compound, symmetry, case, theory, result
Ti2Nb3N5, P-6m2, under biaxial strain of +0.8% in the (0001) plane, LDA, "density of states within about 0.2 eV of the Fermi level 0.494 states/eV per atom; energy relative to the unstrained cell 2.791 meV/atom; mean in-plane stress, positive in tension 5.785 GPa"
ordered Hf0.25Ti0.75Si, Pmmm, under biaxial strain of -1% in the (010) plane, PBEsol, "density of states within about 0.2 eV of the Fermi level 0.533 states/eV per atom; mean in-plane stress, positive in tension -2.775 GPa"
antiperovskite Fe3RhN, Pm-3m, -, revTPSS, density of states within about 0.2 eV of the Fermi level 0.786 states/eV per atom; spin polarisation near the Fermi level -43.91 %; largest spin moment on one atom 2.608 μB
LiMgPtSn, F-43m, -, LDA, density of states within about 0.2 eV of the Fermi level 0.264 states/eV per atom; mean Fermi velocity 9.852 10⁵ m/s; shear modulus (Hill average) 48.13 GPa; Young's modulus (Hill average) 125.1 GPa; elastic constant C11 134.5 GPa; elastic constant C12 88.69 GPa